r²SCAN gives HfN<sub>4</sub>Ti<sub>5</sub> in No. 12 a shear modulus G of 126 GPa and an elastic modulus of 315 GPa.

r²SCAN predicts that Be<sub>4</sub>CMg<sub>3</sub>N<sub>2</sub>O<sub>2</sub> in No. 166 has a shear modulus G of 169 GPa and an elastic modulus of 388 GPa.

r²SCAN predicts that BiNb<sub>4</sub>W<sub>5</sub> in No. 83 has a shear modulus G of 84 GPa and an elastic modulus of 225 GPa.

r²SCAN+rVV10 gives CaCrSb in P-62m a shear modulus G of 37 GPa and an elastic modulus of 91 GPa.

r²SCAN predicts that ZrIr2Pt in P4/mmm has a shear modulus G of 164 GPa and an elastic modulus of 411 GPa.

r²SCAN+U gives LiO<sub>4</sub>SiV in No. 91 a shear modulus G of 108 GPa and an elastic modulus of 270 GPa.

r²SCAN gives Co<sub>2</sub>Pd<sub>13</sub>Ti<sub>5</sub> in No. 123 a shear modulus G of 95 GPa and an elastic modulus of 244 GPa.

r²SCAN+U predicts that Na<sub>2</sub>O<sub>6</sub>TcW in No. 14 has a shear modulus G of 99 GPa and an elastic modulus of 241 GPa.

r²SCAN predicts that NaCa3Mn8Si8 in P4/mmm has a shear modulus G of 54 GPa and an elastic modulus of 128 GPa.

PBEsol predicts that Al<sub>5</sub>Co<sub>2</sub>Cu<sub>6</sub>Se<sub>12</sub> in No. 115 has a shear modulus G of 28 GPa and an elastic modulus of 75 GPa.

r²SCAN predicts that C<sub>4</sub>Cr<sub>3</sub>Li<sub>2</sub>O<sub>18</sub>Sc<sub>3</sub> in No. 2 has a shear modulus G of 40 GPa and an elastic modulus of 103 GPa.

r²SCAN predicts that Al<sub>4</sub>CuNi<sub>3</sub> in No. 123 has a shear modulus G of 79 GPa and an elastic modulus of 205 GPa.

r²SCAN+rVV10 predicts that Cl<sub>6</sub>HgRe in No. 148 has a shear modulus G of 14 GPa and an elastic modulus of 36 GPa.

r²SCAN predicts that Ca2MgCdAs2Cl2 in P3m1 has a shear modulus G of 12 GPa and an elastic modulus of 30 GPa.

r²SCAN+U gives LaO<sub>3</sub>Ti in No. 167 a shear modulus G of 69 GPa and an elastic modulus of 182 GPa.

r²SCAN+U predicts that Cu<sub>2</sub>O<sub>5</sub>S in No. 70 has a shear modulus G of 36 GPa and an elastic modulus of 98 GPa.

r²SCAN gives AlCaN<sub>7</sub>Si<sub>4</sub> in No. 186 a shear modulus G of 143 GPa and an elastic modulus of 350 GPa.

PBEsol gives Co<sub>3</sub>Nb<sub>5</sub> in No. 229 a shear modulus G of 70 GPa and an elastic modulus of 189 GPa.

r²SCAN predicts that C<sub>2</sub>Ca<sub>2</sub>CrHfN<sub>2</sub> in No. 194 has a shear modulus G of 121 GPa and an elastic modulus of 290 GPa.

r²SCAN predicts that Ca3N2 in C2/m has a shear modulus G of 35 GPa and an elastic modulus of 91 GPa.

r²SCAN predicts that AgLi<sub>2</sub>O<sub>4</sub>Si in No. 15 has a shear modulus G of 45 GPa and an elastic modulus of 117 GPa.

r²SCAN predicts that LaFe2GeC in Cmcm has a shear modulus G of 64 GPa and an elastic modulus of 160 GPa.

r²SCAN predicts that V3PtC2 in P63/mmc has a shear modulus G of 119.7 GPa and an elastic modulus of 312 GPa.

PBEsol predicts that Mn9FeZnAl4B10 in Amm2 has a shear modulus G of 159 GPa and an elastic modulus of 391 GPa.

r²SCAN gives Mn<sub>4</sub>Pd in No. 87 a shear modulus G of 55 GPa and an elastic modulus of 138 GPa.

r²SCAN+rVV10 gives NaSbSr in No. 62 a shear modulus G of 22 GPa and an elastic modulus of 54 GPa.

r²SCAN+rVV10 gives AsKO<sub>6</sub>Te in No. 149 a shear modulus G of 37 GPa and an elastic modulus of 94 GPa.

r²SCAN+rVV10 predicts that AsMnNa in No. 129 has a shear modulus G of 29 GPa and an elastic modulus of 71 GPa.

r²SCAN gives V3Zn2N in P4132 a shear modulus G of 136 GPa and an elastic modulus of 335 GPa.

r²SCAN+U gives Lu2Cu2O7 in Fd-3m a shear modulus G of 72 GPa and an elastic modulus of 192 GPa.

r²SCAN+U gives Fe<sub>3</sub>NaO<sub>9</sub>Pt<sub>2</sub> in No. 167 a shear modulus G of 71 GPa and an elastic modulus of 190 GPa.

r²SCAN gives Cr<sub>2</sub>Ge<sub>4</sub>Sc<sub>2</sub>V in No. 62 a shear modulus G of 69 GPa and an elastic modulus of 166 GPa.